Computed values

With DFT (PBEsol), we obtain for C4TaW2Zr (P2_1/m, No. 11) a mean atomic volume of 11 A^3/atom.
With DFT-LDA, we obtain for Mg3NZn (Pm-3m, No. 221) an E_form of -0.4 eV/atom.
With HSE06 hybrid DFT, we obtain for a neutral arsenic-on-antimony antisite (As_Sb) (site 2 of 2) in AsB4PSb2 (R3m, No. 160) (supercell of 32 atoms) a computed maximum gap around the Fermi energy of 1.234 eV and a computed HOMO-LUMO gap of 1.234 eV.
Calculations on Ti substituting for Zr in FeZrF6 (Fm-3m) (1 in 4) with DFT (PBEsol) yield an electronic DOS in a window of about ±0.4 eV centered on the Fermi energy of 0.495 states/eV per atom, a spin polarization near the Fermi level of -99.62 %, a net μ_spin per cell of 16 Bohr magnetons and a largest on-site spin moment of 3.588 Bohr magnetons.
With DFT-LDA, we obtain for neutral oxygen in an interstitial position (O_i) in As4Co6Hf (P-6m2, No. 187) (33-atom host supercell, chemical potentials taken from the elemental phases) (remark: doubtful: it includes the strain energy of another functional's geometry) a defect formation enthalpy ΔHf of 0.4 eV.
Calculations on A15 W with r2SCAN meta-GGA yield a lattice parameter a of 5.053 Å. In the lab, it shows a = 5.046 Å (β-W, 298 K).
With optB88-vdW, we obtain for a substitutional palladium impurity at the platinum site (Pd_Pt) in MnP-type PtSi (12.5% Pd-doped) an electronic DOS in a window of about ±0.4 eV centered on the Fermi energy of 0.243 states/eV per atom.
Calculations on Se substituting for P in ZnGePAs (Cc) (1 in 8) with HSE06 hybrid DFT yield a computed maximum gap around the Fermi energy of 1.249 eV and a computed HOMO-LUMO gap of 0.000 eV.